crystal	space group	case	theory	hole conductivity effective mass (directional harmonic mean) [m_0]
RbK2Ag3C6	C2/m	-	DFT-PBEsol	0.986
palmierite-type Ba3Nb2O8	-	-	DFT (r2SCAN)	1.711
SiH4 (silane)	I-43m	under 1 GPa	DFT (r2SCAN)	1.113
post-perovskite magnesium metagermanate	Cmcm	under 2 GPa	DFT-PBEsol	1.728